CdGeSe2 in P-6m2, hexagonal | rVV10 (remark: doubtful) | density of states within about 0.2 eV of the Fermi level 0.495 states/eV per atom
CsCl-type AlSc, (001) biaxial strain, ε = -1.5% | LDA | density of states within about 0.2 eV of the Fermi level 0.394 states/eV per atom | mean Fermi velocity 4.321 10⁵ m/s | energy relative to the unstrained cell 1.704 meV/atom | mean in-plane stress, positive in tension -0.927 GPa
L10 FeNi | PBE | density of states within about 0.2 eV of the Fermi level 0.615 states/eV per atom | mean Fermi velocity 4.612 10⁵ m/s | spin polarisation near the Fermi level -28.02 % | largest spin moment on one atom 2.531 μB; vs lab value: Fe0.5Ni0.5 (alloy, Fm-3m): ordered moment 2.54 μB (single crystal, for Fe, 300 K, disordered, neutron scattering)
body-centered cubic Na | PBE | density of states within about 0.2 eV of the Fermi level 0.461 states/eV per atom | mean Fermi velocity 10.74 10⁵ m/s | Drude plasma energy (mean over directions) 5.977 eV | resistivity times mean free path, ρλ (mean over directions) 14.25 10⁻¹⁶ Ω m²; vs lab value: plasma energy 5.91 eV (from optical plasma edge, core polarisation neglected)